Computed values

At the RPBE//r²SCAN+rVV10 level, the reaction 1/2 H2(g) → H(surface) on H adsorbed on clean AlN(10-10), coverage 8.6 nm⁻² (cell area 0.93 nm²) (remark: not checked against measurements) shows a coverage-averaged reaction energy, 0 → this coverage of -0.74 eV and a coverage-averaged reaction energy, 6.5 nm⁻² → this coverage of -0.78 eV. At the RPBE//r²SCAN+rVV10 level, the reaction HCl(g) → HCl(surface, split or whole) on dimer-reconstructed Si(100)-(2×1) surface, each dimer atom capped by one H, after uptake of 5.1 HCl nm⁻² (cell area 1.18 nm²) (remark: r2SCAN+rVV10 missed its lab check on metals; a rebuilt layer, which a real surface needn't reach) shows a coverage-averaged reaction energy, 0 → this coverage of -0.52 eV and a coverage-averaged reaction energy, 3.4 nm⁻² → this coverage of -0.62 eV.